Computed values

According to the study of doping limits (r2SCAN+rVV10, against HSE06's band edges), MgIn4ON4 in Pmc21 has an n-type dopability limit below the conduction-band minimum (CBM) of -1.64 eV and a p-type pinning energy relative to the VBM of 0.35 eV.

According to r2SCAN meta-GGA, CsV7O16 in P-4 has a cell volume per atom of 14 Å^3/atom.

According to HSE06 hybrid DFT, Mg₃WO₆ in P2₁/c, No. 14 has a calculated smallest direct band-gap energy E_g,dir of 4.78 eV, a density ρ of 5.75 g cm⁻³ and an E_hull (compound itself excluded from the hull) of 64 meV atom⁻¹.

According to HSE06 hybrid DFT, Al4Cr10O21 in R3 has an E_form of -2.6 eV/atom.

According to r2SCAN meta-GGA, the (001) surface of AcVO₄ in I4₁/a, No. 88 has a surface energy γ of 0.7 J/m2.

According to PBEsol against the same structure, Sc2Ni in Fd-3m (compare: structure) has a PBEsol total energy minus that of the lower structure in the attempt's report of 10 meV atom⁻¹.

According to r2SCAN+rVV10, Al4O in P3m1 has an E_form of -1.0 eV/atom.

According to r2SCAN+U, V₁₃O₁₆ in I4̄2m, No. 121 has an E_form of -2.3 eV/atom.